DFT results

Q: What does DFT-HSE06 give for Hg substituting for Al (site 1 of 3) in Y2Au3Al4Sn (space group C222) (1 in 12) (remark: doubtful: it includes the strain energy of another functional's geometry)?
A: The substitutional energy is 1.4 eV.